pristine (-111) facet of monoclinic-phase HfO2, ordered monolayer of the sulfonic acid C4H10O3S (R-SO3H → RSO3* + H*, R = butyl, H* on a surface anion), coverage 2.29 molecules nm⁻², 1 per surface cell; rev-vdW-DF2 (remark: this kind of calculation missed its lab check); monolayer height, measured from the uncoated surface's highest atom to the molecules' highest atom with H omitted: 4.0 Å
bare Mo(110), ordered monolayer of the alcohol C12H26O (R-OH → RO* + ½ H2, R = dodecyl), 4.77 molecules per nm², 1 per cell; rev-vdW-DF2 (remark: this kind of calculation missed its lab check); monolayer height, measured from the uncoated surface's highest atom to the molecules' highest atom with H omitted: 14.4 Å
bare Cu(111) surface, ordered monolayer of the amine C18H39N (R-NH2 → RNH2*, R = octadecyl), coverage 3.64 molecules nm⁻², 1 per surface cell; rev-vdW-DF2 (remark: this kind of calculation missed its lab check); monolayer height, measured from the uncoated surface's highest atom to the molecules' highest atom with H omitted: 16.0 Å
α-Al2O3 (surface orientation (0001), no adsorbates), ordered monolayer of the carboxylic acid C12H24O2 (R-COOH → RCOO* + H*, R = undecyl, H* on a surface anion), coverage 3.41 molecules nm⁻², 2 per surface cell; rev-vdW-DF2 (remark: this kind of calculation missed its lab check); monolayer height, measured from the uncoated surface's highest atom to the molecules' highest atom with H omitted: 11.5 Å
bare W(110), ordered monolayer of the carboxylic acid C13H10O2 (R-COOH → RCOO* + ½ H2, R = biphenyl-4-yl), 4.04 molecules per nm², 2 per cell; rev-vdW-DF2 (remark: this kind of calculation missed its lab check); monolayer height, measured from the uncoated surface's highest atom to the molecules' highest atom with H omitted: 11.0 Å